{"formula": "WAlO₄", "sg": "C2/m, No. 12", "xc": "r2SCAN+U", "phonon mean free path at 50% cumulative lattice thermal conductivity at 300 K (BTE, r2SCAN+U) [nm]": 70.4, "average lattice thermal conductivity of the isotopically pure crystal at 300 K (BTE, r2SCAN+U) [W/m·K]": 32.59}
{"formula": "CoNi₂RbO₆", "sg": "P3̄1m, No. 162", "case": "temperature: 300", "xc": "r2SCAN+U", "phonon mean free path at 50% cumulative lattice thermal conductivity at 300 K (BTE, r2SCAN+U) [nm]": 49.1}